Experimentally, Bi2Te3 (R-3m) has an electron affinity of 5.2 eV. Within r²SCAN+D4, an isolated sheet of rhombohedral dibismuth tritelluride (R3̄m, rhombohedral) (2-layer stack) is found to have an EA of 4.33 eV.
In the lab, GaSe (phase not stated) shows an electron affinity of 3.35 eV. An isolated sheet of epsilon-gallium monoselenide (2-layer stack) was studied in revPBE+D3(BJ), where its EA equals 3.81 eV.
Within PBE, the cubic dipotassium telluride (111) surface (Fm3̄m, cubic) (19.0 Å thick) is found to have an EA of 1.45 eV.
the trigonal CGe₃Si₂ (112̄0) surface (P3m1, trigonal) (7.4 Å thick) was studied in PBE+D3, where its EA equals 4.60 eV.
the orthorhombic zinc silicon nitride (010) surface (15.6 Å thick) was studied in PBEsol, where its EA equals 3.49 eV.
Within optB88-vdW, the scheelite-type zirconium orthogermanate (001) surface (10.5 Å thick) is found to have an EA of 3.84 eV.
Within LDA, the monoclinic CdISb₃Zn (010) surface (Cc, monoclinic) (5.0 Å thick) is found to have an EA of 3.69 eV.
Within PBE, the rhombohedral SSeZn₂ (112̄0) surface (R3m, rhombohedral) (7.8 Å thick) is found to have an EA of 3.59 eV.